Q: What does SevenNet-0 (machine-learned potential) give for the point defect S(O) (site 1 of 2) in rhodium(III) oxide(II) (1/24 substitution)?
A: The energy of substitution is 2.48 eV.

Q: What does PBEsol give for the neutral point defect Va(Ti) in KLaTi₂O₆ [P4/mmm] (supercell size: 40 atoms) (remark: doubtful: the moment doesn't fit the electron count, so bands are partly filled on this k-mesh)?
A: The calculated maximum gap around the Fermi energy is 1.504 eV and the calculated E_LUMO − E_HOMO is 0.000 eV.

Q: What does PBEsol give for the point defect Te(Se) (2-fold site) in Ga₅P₃Se₃ [Pm] (1/9 substitution)?
A: The energy of substitution is 0.64 eV.

Task: estimate the rVV10 result for Bi substituting for Mo (site 2 of 2) in TiMo2S6 [Cm] (1 in 6).
Answer: energy of substitution 4.05 eV

Task: estimate the PBE0-1/3 result for the point defect Bi(C) in AgNCO [P2₁/m] (1/8 substitution).
Answer: calculated E_LUMO − E_HOMO 3.501 eV, total spin moment ms of the cell 1 μ_B and largest single-site spin moment (m_max) 0.711 μ_B

Task: estimate the r2SCAN+D3(BJ) result for Ta substituting for W in Sr2CaWN4 [Pmn21] (1 in 4).
Answer: energy of substitution 0.66 eV

Task: estimate the HSE06 result for the neutral point defect Cᵢ in CaLa₄Se₅ [I4/m] (30-atom supercell, referenced to the pure elements) (remark: doubtful: it includes the strain energy of another functional's geometry).
Answer: formation enthalpy 1.93 eV

Task: estimate the rev-vdW-DF2 result for an isolated sheet of SnSSe [P6₃mc] (1L nanosheet).
Answer: effective mass of electrons 0.35 m_e

Q: What does r2SCAN+rVV10 give for the neutral point defect Va(Ta) (site 4 of 4) in Ta₄WTe₁₀ [Cm] (supercell size: 45 atoms)?
A: The density of states within about 0.4 eV of the Fermi energy is 0.590 states/eV per atom.

Q: What does HSEsol give for ScPd₂Cu(100) [I4/mmm] (10.1 Å thin film)?
A: The density of states within about 0.2 eV of the Fermi energy is 0.272 states/eV per atom.

Q: What does r2SCAN give for the neutral point defect Va(C) (site 2 of 4) in Zr₆NbMoC₈ [C2/m] (supercell size: 48 atoms)?
A: The average outward relaxation of the first-neighbor shell around the defect is 0.107 Å and the max. displacement of host atoms is 0.115 Å.

Task: estimate the PBEsol result for CsCl-type HfRu(110) (9.1 Å thin film).
Answer: work function 4.49 eV

Task: estimate the N12 result for the neutral point defect Va(Hg) (next to 1 Se and 3 Te) in Hg₂Zn₂SeTe₃ [P3m1] (32-atom supercell, referenced to the pure elements) (remark: doubtful: it includes the strain energy of another functional's geometry).
Answer: formation enthalpy 1.20 eV

Q: What does TASK give for BaAl₂Sn₂(100) [P4/nmm] (10.1 Å thin film)?
A: The density of states within about 0.2 eV of the Fermi energy is 0.313 states/eV per atom.

Task: estimate the r2SCAN result for TaNbIn [I4mm].
Answer: density of states within about 0.4 eV of the Fermi energy 0.737 states/eV per atom

Q: What does r2SCAN+D3(BJ)-ATM give for the neutral point defect Pᵢ in CaTiP₂O₈ [C2/m] (36-atom supercell, referenced to the pure elements) (remark: doubtful: it includes the strain energy of another functional's geometry)?
A: The formation enthalpy is 3.53 eV.

Task: estimate the SevenNet-l3i5 (machine-learned potential) result for manganese gallate (MnGa₂O₄) [C2/m] (remark: not the ground state).
Answer: V/N 11.2 Å^3/atom

Task: estimate the HSE06 result for the neutral point defect Nᵢ in NbRu₅NiAl₅ [I4̄m2] (supercell size: 24 atoms).
Answer: density of states within about 0.4 eV of the Fermi energy 0.133 states/eV per atom

Task: estimate the HSE06 result for La₂AlSi [Amm2].
Answer: density of states within about 0.4 eV of the Fermi energy 0.674 states/eV per atom

Q: What does PBEsol+DMFT give for the point defect S(N) (site 7 of 7) in Zr₄V₃N₇ [R3m] (dopant: S, 4.76%)?
A: The max. long-lived d moment (PM state) is 2.261 μ_B and the instantaneous d-shell moment (maximum over sites) is 2.605 μ_B.

Q: What does EAM (force field) give for the (001) surface of Ag8Cu [P-1] (12.2 Å film)?
A: The surface energy is 1.05 J/m2.

Q: What does HSE06 give for the point defect Pt(Ti) in ramsdellite titanium dioxide (1/8 substitution)?
A: The energy of substitution is 8.35 eV.

Task: estimate the PBEsol result for the point defect N(C) in Mn₂ZnC [P6₃/mmc] (dopant: N, 25%).
Answer: lattice parameter a 2.806 Å, cell length c 12.46 Å, average distance from the impurity site to the 6 nearest atoms 1.924 Å and relative change in volume per atom -0.388 %

Task: estimate the PBEsol result for CdAlSbS [R3m].
Answer: shear modulus (VRH average) 23.54 GPa, Hill Young's modulus EH 61.73 GPa, elastic tensor component C11 91.44 GPa, elastic tensor component C12 37.00 GPa and elastic tensor component C13 33.30 GPa

Q: What does PBEsol give for BaSr₂Zn [P4/mmm]?
A: The ΔHf is -0.06 eV atom⁻¹.

Q: What does GAM give for the neutral point defect Mg(In) in Mg₅In [Cmmm] (36-atom cell, In-rich growth conditions) (remark: doubtful: it includes the strain energy of another functional's geometry)?
A: The formation enthalpy is 0.19 eV.

Q: What does PBEsol give for ordered Mg₀.₅Zn₂.₅Hf₂(110) [P4/mmm] (9.1 Å thin film)?
A: The density of states within about 0.2 eV of the Fermi energy is 0.833 states/eV per atom.

Task: estimate the PBEsol result for TlCdSbCl₆ [P312].
Answer: θD from elastic constants 129.7 K

Q: What does PET-OMAD-S (machine-learned potential) give for the point defect As(Cu) in infinite-layer SrCuO₂ (1/8 substitution)?
A: The energy of substitution is -0.56 eV.

Task: estimate the PBEsol result for the (100) surface of Ga3N2P [C2] (5.1 Å film).
Answer: surface energy 1.13 J/m2

Q: What does DD-RSH-CAM give for a neutral P interstitial in BPSe4 [I-4] (30-atom cell) (remark: doubtful: the run may have ended in a false, metastable or unconverged electronic or spin state)?
A: The calculated maximum gap around the Fermi energy is 1.415 eV, the calculated E_LUMO − E_HOMO is 0.000 eV, the total spin moment ms of the cell is 0.000 μ_B and the largest single-site spin moment (m_max) is 0.000 μ_B.

Task: estimate the BLYP result for CaMnFeSi₂(100) [I4̄m2] (5.8 Å thin film).
Answer: net spin moment 0.85 μB per atom